formula, symmetry, case, functional, result
hexagonal ordered Ge₀.₅Si₀.₅C, "P6̄m2, hexagonal", -0.5% uniaxial strain along [11-20], PBEsol on HSE06 bands+SOC, "isotropic average of the electron mobility at T = 300 K 168.3 cm²/(V s); μn (∥ stress, 300 K) 230.5 cm²/(V s); average electron mobility perpendicular to the stress at 300 K 137.3 cm²/(V s); directionally averaged hole mobility at 300 K 65.54 cm²/(V s); longitudinal hole mobility μh (along the stress, T = 300 K) 91.75 cm²/(V s); mean hole mobility transverse to the applied stress at 300 K 52.44 cm²/(V s)"
tetragonal ZnAl₂Te₄, "P4̄2m, tetragonal", -, PBEsol on HSE06 bands+SOC, "isotropic average of the electron mobility at T = 300 K 266.5 cm²/(V s); electron mobility in the ab plane at 300 K 273.4 cm²/(V s); c-axis electron mobility at 300 K 252.5 cm²/(V s); directionally averaged hole mobility at 300 K 70.19 cm²/(V s); basal-plane μp at 300 K 75.46 cm²/(V s); μh (∥ c, 300 K) 59.66 cm²/(V s)"